First-principles data

crystal	system	functional	remark	average ICOHP of the H-N bonds for added H coordinated to 1 N [eV]	average H–N ICOBI of added H atoms coordinated to 1 N
Si3N4(10-10) (β phase, clean surface + 0.8 adsorbed HBr per nm²)	1.32 nm² slab cell	r²SCAN+rVV10	a rebuilt layer, which a real surface needn't reach; from a provisional projection	-8.62	0.81